{"formula": "Ta2N (tantalum heminitride)", "sg": "P-3m1", "case": "random vacancies on the N sublattice, c = 12.1/100 per lattice site, or 36% relative to N sites only, static ions, directional average", "xc": "PBEsol + Kubo-Greenwood", "remark": "not checked against measurements; a cell changed shape, which a film might not allow", "residual resistivity [μΩ cm]": 132, "residual resistivity per defect concentration [μΩ cm per % of sites]": 11}
{"formula": "IrSi", "sg": "Pnma", "case": "stoichiometric crystal", "xc": "PBEsol + transition-state theory with r2SCAN vibrations", "remark": "the same calculation in r2SCAN missed its lab check on diffusion in compounds; the perfect crystal would probably distort at 0 K; a lower path may exist; the crystal distorts easily, so it may depend on the cell; may not be converged with the cell's size", "Arrhenius activation energy at 300 °C of the net-transport (not tracer) diffusivity of whole formula units (along a) [eV]": 4.03, "log10 of the net-transport (not tracer) diffusivity of whole formula units in cm²/s at 100 °C (along a)": -56.8, "log10 of the net-transport (not tracer) diffusivity of whole formula units in cm²/s at 300 °C (along a)": -37.8, "log10 of the net-transport (not tracer) diffusivity of whole formula units in cm²/s at 400 °C (along a)": -32.5}
{"formula": "InGaZnO4 (indium gallium zinc oxide)", "sg": "P2/m", "case": "defect pair of magnesium at the zinc position and the oxygen self-interstitial, cation-ordered structure, lowest-energy configuration for each charge state", "xc": "r²SCAN", "remark": "the pair may not be bound; not checked against measurements", "relaxation volume (charge 0) [Å³]": 8.2, "slope of the formation energy with tensile biaxial strain in the (001) plane (charge 0) [meV/%]": -124, "slope of the formation energy with tensile strain under uniaxial stress along [100] (charge 0) [meV/%]": -49}
{"formula": "adsorbate-free Mo(110)", "case": "Cl atom (in ClW; bonded to W) of reacted WCl5 (split into ClW (on Mo) and 4 × Cl (on Mo)), θ = 0.89 nm⁻²", "xc": "r2SCAN on r2SCAN+rVV10 geometries", "remark": "other products may be lower; a charge-transfer final state, so the main line may lie higher", "Bader charge of Cl (with the core hole, counting its charge) [e]": 0.01, "adsorbate's gain of Bader electrons with the core hole (which overstates the charge transfer)": 0.92}
{"formula": "AlN(10-10) terminated by Al–NH2 and N–H groups (one per surface Al and N, respectively)", "case": "reaction N-AlMe(OiPr)* + NH2 → N-AlMe(OCMe2)* + NH3 (hydrogen abstraction by a radical; following N-H* + AlMe2(OiPr) → N-AlMe(OiPr)* + CH4; the grafted Al is bonded to one N and one NH2 of the surface), 0.93 nm² surface cell", "xc": "rev-vdW-DF2//r2SCAN+rVV10", "remark": "not checked against measurements", "reaction energy (from the separated reactants to the separated products) [eV]": -0.87, "reaction energy (from the separated reactants to the adsorbed products, before desorption) [eV]": -1.13, "desorption energy of the gaseous product [eV]": 0.27}
{"formula": "gaseous RuOCl2", "case": "name: dichlorooxoruthenium", "xc": "CCSD(T)//ωB97X-D3(BJ)", "remark": "not checked against measurements; a ground state's spin is unsure; spin-contaminated", "vertical ionization energy [eV]": 9.81, "adiabatic ionization energy [eV]": 9.77, "vertical electron affinity [eV]": 2.60, "adiabatic electron affinity [eV]": 2.98}
{"formula": "amorphous HfO2 with 6.7 F per nm²", "case": "reaction Hf* + 4 F* + 3 HBr(g) → Hf vacancy + HfFBr3(g) + 3 HF(g) at a top Hf atom (originally bonded to 5 F and 1 O), 1.19 nm² cell", "xc": "r2SCAN+rVV10", "remark": "this method missed its lab check on which materials etch; one patch of a glass that a learned potential made; the surface is metastable, as it has a lower form", "overall reaction energy per atom removed [eV]": 4.87}
{"formula": "ZrN (zirconium mononitride)", "sg": "Fm-3m", "case": "under (111)[11-2] shear, all other stress components relaxed", "xc": "r²SCAN", "remark": "this method missed its lab check; in r2SCAN an instability sets in before the peak", "ideal shear strength (first peak of the true stress) [GPa]": 40.9, "ratio of the ideal strength to the shear modulus": 0.238}
{"formula": "gas-phase negative ion formation via e⁻ + RuH2 → RuH + H⁻", "xc": "PBE0-D3(BJ)//ωB97X-D3(BJ)", "remark": "not checked against measurements", "thermochemical threshold energy at 0 K [eV]": 1.92}
{"formula": "gas-phase ion-pair formation e⁻ + TiCl4(SMe2) → TiCl3(SMe2)⁺ + Cl⁻ + e⁻", "xc": "r2SCAN-D4//ωB97X-D3(BJ)", "remark": "not checked against measurements", "thermochemical threshold energy at 0 K [eV]": 6.88}
{"formula": "pristine NiSi(010) in the Pnma setting, where b is the smallest lattice parameter", "case": "reaction SiMe3(NMe2) → SiMe3* + NMe2* (SiMe3(NMe2) = (dimethylamino)trimethylsilane), 1.13 nm² surface unit cell", "xc": "r2SCAN+rVV10", "remark": "this method missed its lab check on barriers; the slab has a lower form", "activation barrier (from the adsorbed state) [eV]": 0.99, "transition-state energy (relative to the separated reactants) [eV]": -0.56}
{"formula": "a-InGaO (In:Ga = 1:2)", "case": "In atom (bonded to 6 O; 3.66 Å from the defect) at an O vacancy (charge +2; the missing O was bonded to 2 In and 1 Ga; nearest metals Ga at 2.1 Å, In at 2.4 Å, In at 2.7 Å, Ga at 3.0 Å and Ga at 3.4 Å)", "xc": "r²SCAN", "remark": "not checked against measurements; a learned potential made the glass; without the cell's charged background, about 0.2 eV higher per unit of positive charge; with the core hole its sign may differ", "initial-state In 1s binding-energy shift (relative to its element's mean in the defect-free film) [eV]": 0.58, "initial-state In 1s binding-energy shift (relative to the same atom without the defect) [eV]": 0.06}